DFT results

At the DFT-HSE06 level, Bi4SnTe7 (P-3m1, No. 164) shows a theoretical bandgap of 0.8 eV.

According to r2SCAN+rVV10, Sc4Sb3 (I-43d, No. 220) has a theoretical bandgap of 0.0 eV.